At the LAK level, Ba$_2$ZrTiO$_6$ (space group P4/mmm) shows an electron band mass of 0.65 m_0.

According to SCAN, W$_2$Sn$_2$S$_3$Se$_5$ (space group P3m1) has an average DOS within approximately ±0.4 eV of the Fermi level of 0.175 states/eV per atom.

At the HSE06@PBE level, Sn2S3Se (space group P3m1) (at 1.5 GPa) shows a computed E$_{gap}$ of 1.20 eV.

At the PBE+D3(BJ) level, ordered SnSe$_{1.25}$S$_{0.75}$ (space group Cm) (ε_[001] = +1.5%, uniaxial) shows a softest optical mode frequency at q = 0 (negative if unstable) of 58.69 cm⁻¹.

According to RPBE, PbCl$_2$ (space group Fm$\bar{3}$m) has an electron band mass of 0.55 m_0.

According to GGA-PBE, InCo$_2$Sb (space group P$\bar{6}$m2) has a volumetric mass density of 8.396 g cm⁻³, an average nearest-neighbour interatomic distance of 2.523 Å, a lattice constant a of 4.045 Å, a lattice constant c of 4.948 Å and an avg. NN distance at the Co site (8 neighbors) of 2.601 Å.

At the GGA-PBE level, Mg5ZnO6 (space group C2/m) (remark: doubtful) shows a harmonic average of the effective mass of holes over crystal directions of 1.562 m_0.

According to LDA, Ba3SrO4 (space group Pm-3m) (+1.5% shear strain between [110] and [001]) has a computed E$_{gap}$ of 1.78 eV.

At the r2SCAN+rVV10 level, LaAuAl$_3$ (space group I4mm) (pressurized to 3 GPa) shows a cell volume per atom of 20.0 Å^3/atom.

At the GGA-PBE level, Pb4SSeTe2 (space group Fmmm) (remark: doubtful) shows an electron band mass of 0.16 m_0.

According to HSE, TiSn3O8 (space group I-42m) has a computed E$_{gap}$ of 3.37 eV.

According to rigid-ion Morse (force field), SrCaZr$_2$O$_6$ (space group I$\bar{4}$2m) has a cell volume per atom of 13.7 Å^3/atom.

At the GGA-PBE level, LiAgF3 (space group R3c) shows a ΔH$_f$ of -1.83 eV/atom.

At the HSE level, Sc$_2$Ge$_2$Te$_5$ (space group P$\bar{3}$m1) shows a computed E$_{gap}$ of 1.02 eV.

According to GGA-PBE, alabandite (MnS) ((001)-plane biaxial strain: +2.4%) (remark: not the ground state) has a magnetic moment per atom of 2.31 μB/atom.

According to GGA-PBEsol, NiCoO$_2$ (space group R$\bar{3}$m) (in the PtCoO$_2$ lattice) (remark: doubtful) has an average DOS within approximately ±0.2 eV of the Fermi level of 0.821 states/eV per atom and a DOS spin polarization near E$_F$ of -26.27 %.